First-principles data

At the DFT (PBEsol) level, CaCu₂Zn₃ (space group P6/mmm) shows an enthalpy of formation of -0.2 eV per atom.

According to r2SCAN+rVV10, F₃Li₈O (space group R3̄m) has an enthalpy of formation of -2.0 eV per atom.

At the DFT (PBEsol) level, BCsLi₂N₂ (space group I4/mmm) shows an enthalpy of formation of -0.7 eV per atom.

According to r2SCAN+rVV10, Dy2MgO2Cl4 (space group R-3m) has an enthalpy of formation of -3.1 eV per atom.